trigonal Ga3InS3Se (space group No. 156) by r2SCAN with independent particles and rev-vdW-DF2's gap -> ε_∞ (IPA) 7.87, polarization anisotropy of the absorption onset 1.19 eV
CaCN2 (space group R-3m) by r2SCAN+rVV10 with independent particles and HSE06's gap -> ε_∞ (IPA) 3.37, V-number 33.4, polarization anisotropy of the absorption onset 0.01 eV, optical absorption coefficient α at 589 nm 0.00 per μm
orthorhombic CuLuSrTe3 (space group No. 63) by r2SCAN+rVV10 with independent particles and HSE06's gap -> ε_∞ (IPA) 8.20, polarization anisotropy of the absorption onset 0.86 eV, theoretical maximum solar cell efficiency for a film 500 nm thick 16.2 %, optical absorption coefficient α at 589 nm 1.53 per μm
orthorhombic C3Ge2Si (space group No. 36), gap: HSE06, wavelength: 589, thickness: 500 by r2SCAN with independent particles and HSE06's gap -> ε_∞ (IPA) 6.86
hexagonal AsBrHg3Se4 (space group No. 186) by r2SCAN+rVV10 with independent particles and HSE06's gap -> ε_∞ (IPA) 8.09, polarization anisotropy of the absorption onset 0.28 eV, theoretical maximum solar cell efficiency for a film 500 nm thick 15.7 %, optical absorption coefficient α at 589 nm 0.00 per μm
tetragonal pertechnetyl fluoride (TcO3F) (space group No. 113) by r2SCAN+rVV10 with independent particles and HSE06's gap -> ε_∞ (IPA) 5.08, V-number 14.9, polarization anisotropy of the absorption onset 0.11 eV, theoretical maximum solar cell efficiency for a film 500 nm thick 0.1 %, optical absorption coefficient α at 589 nm 0.00 per μm
CsK2Cu3As2 (space group R-3m) by r2SCAN+rVV10 with independent particles and HSE06's gap -> ε_∞ (IPA) 6.93, polarization anisotropy of the absorption onset 0.28 eV, theoretical maximum solar cell efficiency for a film 500 nm thick 21.9 %, optical absorption coefficient α at 589 nm 2.95 per μm
rhombohedral InSiTe3 (space group No. 148) by an independent-particle absorption spectrum (r2SCAN, shifted to HSE06's gap) -> ε_∞ (IPA) 11.57, polarization anisotropy of the absorption onset 0.06 eV, calculated absorption onset relative to the band gap 0.19 eV
monoclinic thallium triiodide (TlI3) (space group No. 12), gap: HSE06, wavelength: 589, thickness: 500 by r2SCAN+rVV10 with independent particles and HSE06's gap -> ε_∞ (IPA) 9.88
tetragonal perovskite potassium cadmium fluoride, gap: HSE06, wavelength: 589, thickness: 500 by r2SCAN with independent particles and HSE06's gap -> ε_∞ (IPA) 2.19
monoclinic tritin tetroxide (Sn3O4) (space group No. 14) by r2SCAN+rVV10 with independent particles and HSE06's gap -> ε_∞ (IPA) 5.46, polarization anisotropy of the absorption onset 0.50 eV, theoretical maximum solar cell efficiency for a film 500 nm thick 6.0 %, optical absorption coefficient α at 589 nm 0.00 per μm
SrNbO2N (space group Ima2) by r2SCAN with independent particles and r2SCAN's gap -> ε_∞ (IPA) 6.24, polarization anisotropy of the absorption onset 0.27 eV
orthorhombic BiGaH2Rb2 (space group No. 44) by r2SCAN+rVV10 with independent particles and r2SCAN+rVV10's gap -> ε_∞ (IPA) 6.82, polarization anisotropy of the absorption onset 0.57 eV
tetragonal InKTe2 (space group No. 140), gap: own, wavelength: 589, thickness: 500 by r2SCAN+rVV10 with independent particles and r2SCAN+rVV10's gap -> ε_∞ (IPA) 7.62
Ba15Be4O12Te7 (space group P-3m1) by r2SCAN with independent particles and HSE06's gap -> ε_∞ (IPA) 4.32, polarization anisotropy of the absorption onset 0.03 eV, theoretical maximum solar cell efficiency for a film 500 nm thick 24.2 %, optical absorption coefficient α at 589 nm 2.86 per μm
delafossite copper gallium oxide (space group No. 166) by an independent-particle absorption spectrum (r2SCAN+rVV10, shifted to HSE06's gap) -> ε_∞ (IPA) 4.59, polarization anisotropy of the absorption onset 0.05 eV, calculated absorption onset relative to the band gap 1.93 eV
orthorhombic BrI3Te (space group No. 71) by r2SCAN with independent particles and optB86b-vdW's gap -> ε_∞ (IPA) 17.99, polarization anisotropy of the absorption onset 0.37 eV
monoclinic Zn(HCO2)(OH) (space group No. 9), gap: HSE06, wavelength: 589, thickness: 500 by r2SCAN with independent particles and HSE06's gap -> ε_∞ (IPA) 2.60
Cs3RbO2 (space group R-3m) by r2SCAN+rVV10 with independent particles and r2SCAN+rVV10's gap -> ε_∞ (IPA) 4.38, polarization anisotropy of the absorption onset 0.18 eV
orthorhombic perovskite barium hafnium sulfide by an independent-particle absorption spectrum (r2SCAN, shifted to HSE06's gap) -> ε_∞ (IPA) 6.35, Δn(ω→0) in the IPA 0.131, static refractive index in the independent-particle approximation 2.52, polarization anisotropy of the absorption onset 0.46 eV, calculated absorption onset relative to the band gap 0.84 eV
orthorhombic CdK2O2 (space group No. 60) by r2SCAN with independent particles and HSE06's gap -> ε_∞ (IPA) 3.29, V-number 10.9, polarization anisotropy of the absorption onset 0.45 eV, theoretical maximum solar cell efficiency for a film 500 nm thick 6.4 %, optical absorption coefficient α at 589 nm 0.00 per μm
Rb3SeS2 (space group P-62m) by an independent-particle absorption spectrum (r2SCAN+rVV10, shifted to HSE06's gap) -> ε_∞ (IPA) 3.32, Δn(ω→0) in the IPA 0.259, static refractive index in the independent-particle approximation 1.82, calculated absorption onset relative to the band gap 1.44 eV
tetragonal magnesium cobalt hydride (Mg2CoH5) (space group No. 107) by r2SCAN with independent particles and r2SCAN's gap -> ε_∞ (IPA) 7.13, polarization anisotropy of the absorption onset 0.15 eV
rhombohedral Ag3As2Rb3 (space group No. 166) by r2SCAN+rVV10 with independent particles and r2SCAN+rVV10's gap -> ε_∞ (IPA) 7.84, polarization anisotropy of the absorption onset 0.69 eV